Formula, System, Method, Sc-Br bond length (bond that breaks during the reaction) [Å], Sc-Br Mayer bond order (bond broken by the reaction), Si-H bond length (bond that breaks during the reaction) [Å], Si-H Mayer bond order (bond broken by the reaction), Sc-H bond distance (bond that forms during the reaction) [Å], Bond order (Mayer) of the Sc–H bond formed on going from reactants to products
the transition state of the gas-phase ligand exchange ScBr3 + SiH2Cl2 → ScHBr2 + SiHBrCl2, "singlet path, step 1 of 2", ωB97X-D3(BJ), 2.60, 0.62, 1.54, 0.68, 2.04, 0.23